DFT results

## LiTiTe2 [P-3m1], (10-10) surface, 10.1 Å film
hybrid DFT (HSE06) results
remark: doubtful: it includes the strain energy of another functional's geometry
surface energy: 0.47 J/m2

## Ti2TaGe [P4/mmm], (110) surface, 7.0 Å film
r²SCAN+SOC results
surface energy: 1.93 J/m2

## Ga6P5As [P31m], (10-10) surface, 11.6 Å film
DFT (PBEsol) results
surface energy: 0.78 J/m2

## Ir₃Al₄(0001) [R3̄m], 13.5 Å slab
r²SCAN+rVV10+SOC results
surface energy: 1.94 J/m2

## CsCl-type ThSe(110), 15.3 Å slab
DFT (PBEsol) results
surface energy: 1.17 J/m2

## Mg₆In₂Ga(101̄0) [P6̄2m], 13.9 Å slab
DFT (LDA) results
remark: doubtful: it includes the strain energy of another functional's geometry
surface energy: 0.72 J/m2

## Y₃AlSe₂(001) [Immm], 6.3 Å slab
HSE12s results
remark: doubtful: it includes the strain energy of another functional's geometry
surface energy: 1.09 J/m2

## SrPd2InSn [P4/nmm], (100) surface, 9.3 Å film
DFT (PBEsol) results
surface energy: 0.89 J/m2

## SrFeO₆I(112̄0) [P312], 10.4 Å slab
hybrid DFT (HSE06) results
remark: not the ground state; doubtful: two programs disagree under PBEsol
surface energy: 1.32 J/m2

## 2H-YCuO₂(112̄0), 8.8 Å slab
vdW-DF3-opt1 results
remark: doubtful: it includes the strain energy of another functional's geometry
surface energy: 1.20 J/m2

## Au₄In(100) [I4/m], 13.2 Å slab
r²SCAN+D3(BJ) results
remark: doubtful: the cells may differ in a second way, such as a distortion that only some of them made, so their differences needn't come from the stated change
surface energy: 1.20 J/m2

## TiRuCoAl(110) [F4̄3m], 8.3 Å slab
SevenNet-0 (machine-learned potential) results
surface energy: 1.87 J/m2

## Rh₂CuAl₃(110) [P4/mmm], 8.3 Å slab
DFT (PBEsol) results
surface energy: 1.83 J/m2

## Cu₂In₂Sb(100) [C2/m], 12.8 Å slab
DFT (LDA) results
remark: doubtful: it includes the strain energy of another functional's geometry
surface energy: 0.65 J/m2

## Y₂SiS(100) [I4₁/amd], 11.2 Å slab
SevenNet-0 (machine-learned potential) results
surface energy: 0.69 J/m2

## MnPdGa₂(110) [P4/mmm], 5.9 Å slab
HSE12s results
remark: doubtful: it includes the strain energy of another functional's geometry
surface energy: 0.68 J/m2

## FeCu₂Al₄(101) [I4/mmm], 7.6 Å slab
hybrid DFT (HSE06) results
remark: doubtful: it includes the strain energy of another functional's geometry
surface energy: 1.70 J/m2

## Sr2Rh3Sb4 [Fmmm], (001) surface, 19.9 Å film
MACE-MPA-0 (machine-learned potential) results
surface energy: 0.18 J/m2

## Nb₆VPd(100) [I4/mmm], 6.9 Å slab
optB88-vdW results
remark: doubtful: it includes the strain energy of another functional's geometry
surface energy: 2.26 J/m2

## CdSiN₂(110) [I4̄2d], 13.5 Å slab
HISS+SOC results
remark: doubtful: it includes the strain energy of another functional's geometry
surface energy: 2.04 J/m2

## Nb₄AlB(101) [P4/mcc], 3.9 Å slab
DFT (r2SCAN) results
surface energy: 2.48 J/m2

## Ca₂Pt₂Pd₂P₃(100) [I4̄m2], 8.2 Å slab
vdW-DF3-opt2 results
remark: doubtful: it includes the strain energy of another functional's geometry
surface energy: 1.44 J/m2

## Hf2Ti2N3 [C2/m], (001) surface, 5.1 Å film
DFT (r2SCAN) results
surface energy: 2.24 J/m2

## HfPdIn [P-62m], (10-10) surface, 6.6 Å film
DFT (LDA) results
remark: doubtful: it includes the strain energy of another functional's geometry
surface energy: 2.13 J/m2

## Pt5AgZn6 [Cmmm], (010) surface, 18.0 Å film
hybrid DFT (HSE06) results
remark: doubtful: it includes the strain energy of another functional's geometry
surface energy: 1.61 J/m2

## CaPtAs(112̄0) [P6̄m2], 6.3 Å slab
MACE-MPA-0 (machine-learned potential) results
surface energy: 0.98 J/m2

## Sc₅Sb₄S(100) [I4/mmm], 4.0 Å slab
HSEsol results
remark: doubtful: it includes the strain energy of another functional's geometry
surface energy: 0.98 J/m2

## B₃NPAs(010) [Cm], 5.9 Å slab
hybrid DFT (HSE06) results
remark: doubtful: it includes the strain energy of another functional's geometry
surface energy: 0.12 J/m2

## PtAg₂(101̄1) [P3̄m1], 9.2 Å slab
DFT (r2SCAN) results
surface energy: 1.47 J/m2

## Pd2Ag2Al [I4/mmm], (110) surface, 8.2 Å film
EAM (force field) results
surface energy: 1.22 J/m2

## Nb₂Rh(101) [I4/mcm], 6.0 Å slab
DFT (r2SCAN) results
surface energy: 2.46 J/m2

## ordered In₀.₂Al₀.₈P₀.₂As₀.₈(010) [Cm], 6.1 Å slab
hybrid DFT (HSE06) results
surface energy: 0.82 J/m2